{"formula": "Ti3Cu", "sg": "Pm-3n", "xc": "N12", "ν_VRH": 0.328, "longitudinal wave velocity of the polycrystalline aggregate [km s⁻¹]": 5.674, "shear sound speed (polycrystalline) [km s⁻¹]": 2.873, "Debye temperature from elastic constants [K]": 387.8}
{"formula": "K4Pb2BiSb3", "sg": "Cm, monoclinic", "xc": "HSE06", "formation enthalpy [eV/atom]": -0.28}
{"formula": "InGeSb", "sg": "P2_13, cubic", "case": "constrained to the AuGeSb lattice", "xc": "HSE06", "density of states within about 0.4 eV of the Fermi energy [states/eV per atom]": 0.473}
{"formula": "BaAs2Sb", "sg": "C2/m", "xc": "HSE06", "remark": "doubtful: it includes the strain energy of another functional's geometry", "formation enthalpy [eV/atom]": -0.68}